DFT results

We ran r²SCAN+rVV10 on SnRbSbSe3 (space group P2_1/m) and found that its field gradient Vzz (Sb) is -3.88 ×10²¹ V/m², its field gradient's asymmetry (Sb) is 0.08, its quadrupole coupling size (Sb) is 50.9 MHz and its highest NQR line (Sb) is 15.3 MHz. We ran r²SCAN on MgSiB (space group R3m) and found that its field gradient Vzz (Mg) is -0.74 ×10²¹ V/m², its field gradient's asymmetry (Mg) is 0.01, its quadrupole coupling size (Mg) is 3.58 MHz, its highest NQR line (Mg) is 1.07 MHz, its field gradient Vzz (Si) is 2.71 ×10²¹ V/m² and its field gradient's asymmetry (Si) is 0.00. When Cu3Nb3C (space group Fd-3m) is calculated with r²SCAN, the field gradient Vzz (Nb) is -14.3 ×10²¹ V/m², the field gradient's asymmetry (Nb) is 0.07, the quadrupole coupling size (Nb) is 111 MHz, the highest NQR line (Nb) is 18.5 MHz, the field gradient Vzz (C) is -0.06 ×10²¹ V/m² and the field gradient's asymmetry (C) is 0.00. When Ho5PdSb2 (space group Pnma) is calculated with r²SCAN+rVV10, the field gradient Vzz (Pd) is 9.12 ×10²¹ V/m², the field gradient's asymmetry (Pd) is 0.16, the quadrupole coupling size (Pd) is 145 MHz, the highest NQR line (Pd) is 43.4 MHz, the field gradient Vzz (Sb) is -5.59 ×10²¹ V/m² and the field gradient's asymmetry (Sb) is 0.80. We ran r²SCAN on Ag4Te (space group I4/m) and found that its field gradient Vzz (Ag) is 2.58 ×10²¹ V/m², its field gradient's asymmetry (Ag) is 0.49, its field gradient Vzz (Te) is -21.4 ×10²¹ V/m² and its field gradient's asymmetry (Te) is 0.00. We ran r²SCAN on Y2NiRhB2N2 (space group P-4m2) and found that its field gradient Vzz (N) is -0.70 ×10²¹ V/m², its field gradient's asymmetry (N) is 0.48, its quadrupole coupling size (N) is 0.347 MHz and its highest NQR line (N) is 0.302 MHz. We ran r²SCAN on Ni4YGe2 (space group P4_2/mnm) and found that its field gradient Vzz (Ge) is -2.17 ×10²¹ V/m², its field gradient's asymmetry (Ge) is 0.12, its quadrupole coupling size (Ge) is 10.3 MHz and its highest NQR line (Ge) is 1.72 MHz. When Cs3AuS (space group Pnma) is calculated with r²SCAN+rVV10, the field gradient Vzz (S) is 0.89 ×10²¹ V/m², the field gradient's asymmetry (S) is 0.27, the quadrupole coupling size (S) is 1.50 MHz and the highest NQR line (S) is 0.758 MHz. We ran r²SCAN+rVV10 on Y3TeSe2 (space group P-3m1) and found that its field gradient Vzz (Te) is 5.00 ×10²¹ V/m², its field gradient's asymmetry (Te) is 0.00, its field gradient Vzz (Se) is -1.48 ×10²¹ V/m² and its field gradient's asymmetry (Se) is 0.00. We ran r²SCAN on FeYBC (space group P4/nmm) and found that its field gradient Vzz (Y) is 2.46 ×10²¹ V/m², its field gradient's asymmetry (Y) is 0.00, its field gradient Vzz (Fe) is 2.87 ×10²¹ V/m², its field gradient's asymmetry (Fe) is 0.00, its field gradient Vzz (B) is -2.13 ×10²¹ V/m² and its field gradient's asymmetry (B) is 0.00. When Ga2RhTa (space group P4/mmm) is calculated with r²SCAN, the field gradient Vzz (Ta) is 18.4 ×10²¹ V/m², the field gradient's asymmetry (Ta) is 0.00, the quadrupole coupling size (Ta) is 1412 MHz, the highest NQR line (Ta) is 303 MHz, the field gradient Vzz (Rh) is 5.28 ×10²¹ V/m² and the field gradient's asymmetry (Rh) is 0.00. When AgPtLaCa (space group Amm2) is calculated with r²SCAN, the field gradient Vzz (Ca) is 1.01 ×10²¹ V/m², the field gradient's asymmetry (Ca) is 0.38, the quadrupole coupling size (Ca) is 0.992 MHz, the highest NQR line (Ca) is 0.209 MHz, the field gradient Vzz (La) is 4.41 ×10²¹ V/m² and the field gradient's asymmetry (La) is 0.42.